Calculated properties

RPBE run on Sr2NiMoS6 [Fm-3m] finished: density of states within about 0.2 eV of the Fermi energy = 0.686 states/eV per atom